crystal  system  theory  remark  base-10 logarithm of the unimolecular rate constant from the adsorbed state in s⁻¹ at 250 °C
clean W(110)  reaction Ta(NMe2)5 → Ta(NMe2)4* + NMe2* (Ta(NMe2)5 = pentakis(dimethylamido)tantalum) at a full inhibitor layer of aniline (bound by aniline → C6H6N* + ½ H2; 2.7 per nm²), 1.48 nm² cell, gas at 10 Pa  transition-state theory on optB88-vdW//r2SCAN+rVV10  not checked against measurements; with estimated vibrations  -16.6
amorphous Si₃N₄ film surface with NH₂ and NH site densities of 4.3 and 4.3 nm⁻², respectively  reaction [C7H5O2]* + Hf(NMe2)4 → NMe2* + [C7H5O2]Hf(NMe2)3 (Hf(NMe2)4 = tetrakis(dimethylamido)hafnium) at a full inhibitor layer of benzoic acid (bound by PhCOOH + NH2* → C7H5O2* + NH3; 4.3 per nm²), 1.16 nm² cell, gas at 10 Pa  transition-state theory on HSE06-D3(BJ)//r2SCAN+rVV10  not checked against measurements; from a constrained structure, not a true saddle; its edge-sharing tetrahedra may be unusually reactive; one patch of a glass that a learned potential made; the slab has a lower form; with estimated vibrations  -88.2
clean Ru(0001)  reaction HfCp(NMe2)3 → Hf(C5H5)(NMe2)2* + NMe2* (HfCp(NMe2)3 = (cyclopentadienyl)tris(dimethylamido)hafnium) at a full inhibitor layer of (dimethylamino)dimethyl(octyl)silane (bound by SiMe2(nOct)(NMe2) → SiC12H28N* + ½ H2; 1.9 per nm²), less one molecule per cell,, 1.57 nm² cell, gas at 10 Pa  transition-state theory on optB88-vdW//r2SCAN+rVV10  not checked against measurements; the inhibitors move aside, over an unknown barrier; the reference layer relaxed to a lower form; with estimated vibrations  -9.9
pristine TiN(100)  reaction [C5H9O2]* + Mo(CO)6 → [C5H9O2]Mo(CO)5* + CO at a full inhibitor layer of pivalic acid (bound by tBuCOOH → C5H9O2* + ½ H2; 3.9 per nm²), less one molecule per cell,, 1.78 nm² cell, gas at 10 Pa  transition-state theory on rev-vdW-DF2//r2SCAN+rVV10  not checked against measurements; from a constrained structure, not a true saddle; its electronic state is in doubt; with estimated vibrations  -35.8
clean Cu(111)  reaction Ru(EtCp)2 → Ru(EtCp)* + EtCp* (Ru(EtCp)2 = bis(ethylcyclopentadienyl)ruthenium) at a full inhibitor layer of butylsilane (bound by SiH3(nBu) → SiC4H11* + ½ H2; 6.1 per nm²), less one molecule per cell,, 1.48 nm² cell, gas at 10 Pa  transition-state theory on optB88-vdW//r2SCAN+rVV10  not checked against measurements; a surface atom is drawn up, over an unknown barrier; from a constrained structure, not a true saddle; its electronic state is in doubt; with estimated vibrations  -33.8
a-MoO₃ with 4.1 OH/nm² (Mo native oxide model)  reaction Hf(MeCp)2Me2 → C14H19Hf* + H* (by C-H scission; Hf(MeCp)2Me2 = dimethylbis(methylcyclopentadienyl)hafnium), 1.46 nm² cell, gas at 10 Pa  transition-state theory on rev-vdW-DF2//r2SCAN+rVV10  this method missed its lab check on sticking probabilities; a higher saddle may lie on the way; an unconfirmed saddle; an upper limit; one patch of a glass that a learned potential made; with estimated vibrations  -3.1
a-HfO₂ with an OH site density of 6.7 sites/nm²  reaction O-[C3H9Si]* + LaCp3 → O-La(C5H5)2* + [C3H9Si]C5H5 (LaCp3 = tris(cyclopentadienyl)lanthanum) at a full inhibitor layer of (dimethylamino)trimethylsilane (bound by SiMe3(NMe2) + H* → SiC3H9* + C2H7N; 2.5 per nm²), less one molecule per cell,, 1.19 nm² cell, gas at 10 Pa  transition-state theory on HSE06-D3(BJ)//r2SCAN+rVV10  not checked against measurements; a spectator ligand has slipped on or left its metal; one patch of a glass that a learned potential made; with estimated vibrations  -12.1
pristine NiAl(110)  reaction [C4H9S]* + HfCl4 → Cl* + [C4H9S]HfCl3 at a full inhibitor layer of butanethiol (bound by BuSH → C4H9S* + ½ H2; 6.5 per nm²), less one molecule per cell,, 0.92 nm² cell, gas at 10 Pa  transition-state theory on rev-vdW-DF2//r2SCAN+rVV10  not checked against measurements; a structure isn't fully relaxed; from a constrained structure, not a true saddle; the reference layer relaxed to a lower form; the top may be a constrained point on the way into the layer; with estimated vibrations  -21.5